Calculated properties

an As vacancy near the interface of HfO2 on Ga-terminated GaAs(001), 7.6 Å into the GaAs from interface 1, the upper cation-terminated (001) face of GaAs against HfO2, at a site bonded to 4 Ga; DFT (r2SCAN) (remark: one site in one model; a metastable level in HSE06; the defect moves or rebonds away from this site; includes a wider rearrangement of the stack; the same calculation in HSE06 missed its lab check); Fermi level position above the GaAs VBM where the stable charge state changes between -2 and -3 0.62 eV